Computed values

Q: What does r²SCAN+U give for Cl2Ni3O10Se4 (No. 12)?
A: The average volume per atom is 14.6 Å3/atom.